Computed values

Compound & Symmetry & System & Method & Remark & Energy of substitution [eV] \\
\hline
Pb6STe5 & P-3m1 & Sb dopant on a Pb site (Sb_Pb) (site 2 of 3), 1 in 24 & AM05 & doubtful: it includes the strain energy of another functional's geometry & 1.09 \\
La2AsSe & Pmmn & Sb dopant on an As site (Sb_As), 1 in 8 & BEEF-vdW & doubtful: it includes the strain energy of another functional's geometry & 0.92 \\
HfCoNiGa & F-43m & Al dopant on a Ga site (Al_Ga), 1 in 8 & DFT-PBEsol & - & -0.29 \\
TaWReS6 & - & As dopant on a S site (As_S) (next to 1 Re and 2 W) in a sheet, 1 in 30 & rev-vdW-DF2 & doubtful: it includes the strain energy of another functional's geometry & 2.08 \\